Computed values

* rock-salt zirconium(III) nitride, vacancy-assisted diffusion of substitutional Ag on Zr sites, path: the lowest for long-range travel: DFT-PBEsol (remark: a rival form or path lies close; it may have changed its form; not checked against measurements) migration energy at -2% biaxial strain in the (001) plane for the most favorable orientation 3.755 eV, migration energy at -1% strain under uniaxial stress along [100], most favorable orientation 3.527 eV